| crystal | case | functional | remark | atoms-in-molecules (AIM) charge on Re at the saddle of the easiest diffusion jump [e] | Bader volume of Re at the saddle point of the lowest-barrier hop [Å³] | m_Re at the transition state (TS) of the lowest-barrier hop [Bohr magnetons] | nearest-neighbour distance of Re at the saddle point of the lowest-barrier hop [angstrom] |
|---|---|---|---|---|---|---|---|
| single interstitial Re atom in a-Ta50Si20N30 | largest-void insertion with ionic relaxation, mean of the per-site values | r2SCAN | a learned potential made the glass | -0.64 | 19.5 | 0 | 2.25 |